Within r2SCAN+rVV10, stannite Cu$_2$HgSe$_4$Sn [I$\bar{4}$2m] (face: (0 0 1)) is found to have a surface energy of the lowest termination of (001) of 0.41 J/m².